intermetallic AuCuSn2 (P-3m1) (uniaxial strain ∥ [1-100]: +1.5%) was studied in PET-MAD-S 1.6 (machine-learned potential), where its volume equals 20.8 Å³/atom.

MnCoP (manganese cobalt phosphide) (P-62m) (biaxial ε∥ = +1.2%, (0001) plane) was studied in PET-OMat-S (machine-learned potential), where its energy relative to the unstrained cell equals 2.474 meV/atom and its mean in-plane stress, positive in tension equals 3.233 GPa.

Within GGA-PBEsol, Ag2HgGe (silver mercury germanide) (F-43m) is found to have a density of 10.97 g/cm³, a mean distance to the nearest neighbour of 2.886 Å, a lattice constant a of 6.666 Å and a mean distance from the Ge site to its 8 nearest neighbours of 2.886 Å.

Within PBE+U, PrMn4Fe3O12 (praseodymium manganese iron oxide) (Im-3) is found to have a formation energy of -2.01 eV/atom.

Within GGA-PBE, SnC (tin carbide) (P63mc) is found to have a volume of 16.4 Å³/atom.

Within r²SCAN, K2TaVO6 (potassium tantalum vanadium oxide) (P4/mmm) is found to have a lowest optical phonon at the zone centre (negative if imaginary) of -582.9 cm⁻¹.

IrCo2 (P3m1) (-1% biaxial strain in the (0001) plane) was studied in GGA-PBE, where its strain normal to the (0001) plane equals 0.600 %.

CrO (chromium oxide) (P42/mmc) (biaxial ε∥ = -1.6%, (001) plane) was studied in GGA-PBEsol, where its net magnetic moment equals 0.00 μB/atom.